Simulation summary

At the scalar-relativistic CCSD(T) level, an isolated pair of neutral I and Os atoms (lowest electronic state found, classical scattering by the repulsive part of the potential, by centre-of-mass energy) (remark: not checked against measurements) shows a transport cross section at 100 eV of 5.82 Å², a transport cross section at 300 eV of 3.83 Å², a transport cross section at 1000 eV of 2.20 Å² and a transport cross section at 3000 eV of 1.23 Å².
At the scalar-relativistic CCSD(T) level, an isolated pair of neutral F atoms (lowest electronic state found, classical scattering by the repulsive part of the potential, by centre-of-mass energy) (remark: not checked against measurements; less sure, as one determinant describes the pair poorly) shows a transport cross section at 300 eV of 0.805 Å², a transport cross section at 1000 eV of 0.354 Å² and a transport cross section at 3000 eV of 0.128 Å².
At the scalar-relativistic r²SCAN level, an isolated pair of neutral Cl and Rb atoms (lowest electronic state found, classical scattering by the repulsive part of the potential, by centre-of-mass energy) (remark: not checked against measurements) shows a transport cross section at 100 eV of 4.23 Å², a transport cross section at 300 eV of 2.45 Å², a transport cross section at 1000 eV of 1.16 Å² and a transport cross section at 3000 eV of 0.553 Å².
According to scalar-relativistic MP2, an isolated pair of neutral Br and Ba atoms (lowest electronic state found, classical scattering by the repulsive part of the potential, by centre-of-mass energy) (remark: not checked against measurements; less sure, as one determinant describes the pair poorly) has a transport cross section at 100 eV of 5.78 Å², a transport cross section at 300 eV of 3.48 Å², a transport cross section at 1000 eV of 1.85 Å² and a transport cross section at 3000 eV of 0.966 Å².
At the scalar-relativistic r²SCAN level, an isolated pair of neutral Pd and Ag atoms (lowest electronic state found, classical scattering by the repulsive part of the potential, by centre-of-mass energy) (remark: not checked against measurements) shows a transport cross section at 100 eV of 5.09 Å², a transport cross section at 300 eV of 3.27 Å², a transport cross section at 1000 eV of 1.85 Å² and a transport cross section at 3000 eV of 1.03 Å².
At the scalar-relativistic MP2 level, an isolated neutral Ne–Ca atom pair (vs. E_cm, classical scattering on the repulsive part of V(r), lowest state found) (remark: not checked against measurements) shows a transport cross section at 100 eV of 2.63 Å², a transport cross section at 300 eV of 1.39 Å², a transport cross section at 1000 eV of 0.653 Å² and a transport cross section at 3000 eV of 0.265 Å².
At the scalar-relativistic MP2 level, an isolated neutral Be–Co atom pair (vs. E_cm, classical scattering on the repulsive part of V(r), lowest state found) (remark: not checked against measurements; less sure, as one determinant describes the pair poorly; far from CCSD(T), as second order isn't enough) shows a transport cross section at 100 eV of 1.59 Å², a transport cross section at 300 eV of 0.873 Å², a transport cross section at 1000 eV of 0.369 Å² and a transport cross section at 3000 eV of 0.147 Å².
At the scalar-relativistic Hartree-Fock level, an isolated neutral Cu–Sn atom pair (vs. E_cm, classical scattering on the repulsive part of V(r), lowest state found) (remark: not checked against measurements) shows a transport cross section at 100 eV of 4.38 Å², a transport cross section at 300 eV of 2.83 Å², a transport cross section at 1000 eV of 1.53 Å² and a transport cross section at 3000 eV of 0.811 Å².
At the scalar-relativistic LDA level, an isolated pair of neutral Au and Hg atoms (lowest electronic state found, classical scattering by the repulsive part of the potential, by centre-of-mass energy) (remark: not checked against measurements) shows a transport cross section at 100 eV of 6.07 Å², a transport cross section at 300 eV of 4.04 Å², a transport cross section at 1000 eV of 2.37 Å² and a transport cross section at 3000 eV of 1.38 Å².
According to scalar-relativistic r²SCAN, an isolated neutral Co–Sr atom pair (vs. E_cm, classical scattering on the repulsive part of V(r), lowest state found) (remark: not checked against measurements) has a transport cross section at 100 eV of 3.62 Å², a transport cross section at 300 eV of 2.34 Å², a transport cross section at 1000 eV of 1.34 Å² and a transport cross section at 3000 eV of 0.690 Å².
At the scalar-relativistic Hartree-Fock level, an isolated neutral In–Te atom pair (vs. E_cm, classical scattering on the repulsive part of V(r), lowest state found) (remark: not checked against measurements) shows a transport cross section at 100 eV of 5.61 Å², a transport cross section at 300 eV of 3.66 Å², a transport cross section at 1000 eV of 2.09 Å² and a transport cross section at 3000 eV of 1.12 Å².
According to scalar-relativistic CCSD(T), an isolated neutral Sb–Ta atom pair (vs. E_cm, classical scattering on the repulsive part of V(r), lowest state found) (remark: not checked against measurements) has a transport cross section at 100 eV of 5.66 Å².
At the scalar-relativistic ωB97M-V level, an isolated pair of neutral Kr and Hf atoms (lowest electronic state found, classical scattering by the repulsive part of the potential, by centre-of-mass energy) (remark: not checked against measurements) shows a transport cross section at 100 eV of 5.14 Å², a transport cross section at 300 eV of 3.20 Å², a transport cross section at 1000 eV of 1.77 Å² and a transport cross section at 3000 eV of 0.983 Å².
According to scalar-relativistic MP2, an isolated neutral Fe–Rh atom pair (vs. E_cm, classical scattering on the repulsive part of V(r), lowest state found) (remark: not checked against measurements; less sure, as one determinant describes the pair poorly; far from CCSD(T), as second order isn't enough) has a transport cross section at 100 eV of 3.62 Å², a transport cross section at 300 eV of 2.39 Å², a transport cross section at 1000 eV of 1.37 Å² and a transport cross section at 3000 eV of 0.738 Å².
At the scalar-relativistic Hartree-Fock level, an isolated pair of neutral O and Mg atoms (lowest electronic state found, classical scattering by the repulsive part of the potential, by centre-of-mass energy) (remark: not checked against measurements) shows a transport cross section at 100 eV of 1.89 Å², a transport cross section at 300 eV of 0.934 Å², a transport cross section at 1000 eV of 0.403 Å² and a transport cross section at 3000 eV of 0.153 Å².
According to scalar-relativistic ωB97M-V, an isolated neutral F–Sr atom pair (vs. E_cm, classical scattering on the repulsive part of V(r), lowest state found) (remark: not checked against measurements) has a transport cross section at 100 eV of 2.77 Å², a transport cross section at 300 eV of 1.68 Å², a transport cross section at 1000 eV of 0.826 Å² and a transport cross section at 3000 eV of 0.369 Å².
According to scalar-relativistic MP2, an isolated neutral Sr–Mo atom pair (vs. E_cm, classical scattering on the repulsive part of V(r), lowest state found) (remark: not checked against measurements; less sure, as one determinant describes the pair poorly) has a transport cross section at 100 eV of 4.78 Å², a transport cross section at 300 eV of 3.06 Å², a transport cross section at 1000 eV of 1.67 Å² and a transport cross section at 3000 eV of 0.866 Å².
According to scalar-relativistic ωB97M-V, an isolated neutral Ni–Pt atom pair (vs. E_cm, classical scattering on the repulsive part of V(r), lowest state found) (remark: not checked against measurements) has a transport cross section at 100 eV of 4.27 Å², a transport cross section at 300 eV of 2.78 Å², a transport cross section at 1000 eV of 1.61 Å² and a transport cross section at 3000 eV of 0.909 Å².
According to scalar-relativistic Hartree-Fock, an isolated neutral Se–Ru atom pair (vs. E_cm, classical scattering on the repulsive part of V(r), lowest state found) (remark: not checked against measurements) has a transport cross section at 100 eV of 4.56 Å², a transport cross section at 300 eV of 2.91 Å², a transport cross section at 1000 eV of 1.57 Å² and a transport cross section at 3000 eV of 0.830 Å².
According to scalar-relativistic CCSD(T), an isolated neutral Na–Ag atom pair (vs. E_cm, classical scattering on the repulsive part of V(r), lowest state found) (remark: not checked against measurements) has a transport cross section at 100 eV of 3.53 Å², a transport cross section at 300 eV of 2.07 Å², a transport cross section at 1000 eV of 1.02 Å² and a transport cross section at 3000 eV of 0.482 Å².
According to scalar-relativistic Hartree-Fock, an isolated neutral Ar–Ba atom pair (vs. E_cm, classical scattering on the repulsive part of V(r), lowest state found) (remark: not checked against measurements) has a transport cross section at 100 eV of 5.36 Å², a transport cross section at 300 eV of 3.06 Å², a transport cross section at 1000 eV of 1.46 Å² and a transport cross section at 3000 eV of 0.706 Å².
According to scalar-relativistic CCSD(T), an isolated neutral Rh–Pb atom pair (vs. E_cm, classical scattering on the repulsive part of V(r), lowest state found) (remark: not checked against measurements) has a transport cross section at 100 eV of 5.71 Å² and a transport cross section at 300 eV of 3.75 Å².
According to scalar-relativistic CCSD(T), an isolated neutral N–Cs atom pair (vs. E_cm, classical scattering on the repulsive part of V(r), lowest state found) (remark: not checked against measurements) has a transport cross section at 100 eV of 3.14 Å², a transport cross section at 300 eV of 1.85 Å², a transport cross section at 1000 eV of 0.878 Å² and a transport cross section at 3000 eV of 0.391 Å².
At the scalar-relativistic ωB97M-V level, an isolated pair of neutral F and Ba atoms (lowest electronic state found, classical scattering by the repulsive part of the potential, by centre-of-mass energy) (remark: not checked against measurements) shows a transport cross section at 100 eV of 3.22 Å², a transport cross section at 300 eV of 2.02 Å², a transport cross section at 1000 eV of 1.00 Å² and a transport cross section at 3000 eV of 0.465 Å².